{"formula": "CeCoSb2", "sg": "P4/nmm", "xc": "r2SCAN", "volume-specific absorption cross-section σ_abs/V of a small sphere in H₂O (400–700 nm) [μm²/μm³]": 18, "volume-specific absorption cross-section σ_abs/V of a small sphere in H₂O (700–1350 nm) [μm²/μm³]": 5.4}
{"formula": "CsCd2", "sg": "Imma", "xc": "r2SCAN", "volume-specific absorption cross-section σ_abs/V of a small sphere in H₂O (400–700 nm) [μm²/μm³]": 22, "volume-specific absorption cross-section σ_abs/V of a small sphere in H₂O (700–1350 nm) [μm²/μm³]": 11}
{"formula": "BaCuIn2", "sg": "Cmcm", "xc": "r2SCAN", "volume-specific absorption cross-section σ_abs/V of a small sphere in H₂O (400–700 nm) [μm²/μm³]": 16, "volume-specific absorption cross-section σ_abs/V of a small sphere in H₂O (700–1350 nm) [μm²/μm³]": 6.5}
{"formula": "Nb14WIr", "sg": "Cmmm", "xc": "r2SCAN", "volume-specific absorption cross-section σ_abs/V of a small sphere in H₂O (400–700 nm) [μm²/μm³]": 12, "volume-specific absorption cross-section σ_abs/V of a small sphere in H₂O (700–1350 nm) [μm²/μm³]": 3.7}
{"formula": "Sc3Pd2Pt", "sg": "P-3m1", "xc": "r2SCAN", "volume-specific absorption cross-section σ_abs/V of a small sphere in H₂O (400–700 nm) [μm²/μm³]": 32, "volume-specific absorption cross-section σ_abs/V of a small sphere in H₂O (700–1350 nm) [μm²/μm³]": 6.1}
{"formula": "Y6Mg5Au", "sg": "Cmmm", "xc": "r2SCAN", "volume-specific absorption cross-section σ_abs/V of a small sphere in H₂O (400–700 nm) [μm²/μm³]": 22, "volume-specific absorption cross-section σ_abs/V of a small sphere in H₂O (700–1350 nm) [μm²/μm³]": 6.9}
{"formula": "TaAuAl", "sg": "P4/nmm", "xc": "r2SCAN", "volume-specific absorption cross-section σ_abs/V of a small sphere in H₂O (400–700 nm) [μm²/μm³]": 14, "volume-specific absorption cross-section σ_abs/V of a small sphere in H₂O (700–1350 nm) [μm²/μm³]": 4.5}
{"formula": "LaZrRh2", "sg": "P4/mmm", "xc": "r2SCAN", "volume-specific absorption cross-section σ_abs/V of a small sphere in H₂O (400–700 nm) [μm²/μm³]": 16, "volume-specific absorption cross-section σ_abs/V of a small sphere in H₂O (700–1350 nm) [μm²/μm³]": 5.1}
{"formula": "IrPtZnGa", "sg": "Pmmm", "xc": "r2SCAN", "volume-specific absorption cross-section σ_abs/V of a small sphere in H₂O (400–700 nm) [μm²/μm³]": 16, "volume-specific absorption cross-section σ_abs/V of a small sphere in H₂O (700–1350 nm) [μm²/μm³]": 6.6}
{"formula": "SrCa4La", "sg": "P4/mmm", "xc": "r2SCAN", "volume-specific absorption cross-section σ_abs/V of a small sphere in H₂O (400–700 nm) [μm²/μm³]": 60, "volume-specific absorption cross-section σ_abs/V of a small sphere in H₂O (700–1350 nm) [μm²/μm³]": 6.7}
{"formula": "In2Nb3Se4S2", "sg": "P-6m2", "xc": "r2SCAN+rVV10", "volume-specific absorption cross-section σ_abs/V of a small sphere in H₂O (400–700 nm) [μm²/μm³]": 9.0, "volume-specific absorption cross-section σ_abs/V of a small sphere in H₂O (700–1350 nm) [μm²/μm³]": 5.2}
{"formula": "Zr2ZnB2", "sg": "Cmmm", "xc": "r2SCAN", "volume-specific absorption cross-section σ_abs/V of a small sphere in H₂O (400–700 nm) [μm²/μm³]": 12, "volume-specific absorption cross-section σ_abs/V of a small sphere in H₂O (700–1350 nm) [μm²/μm³]": 5.5}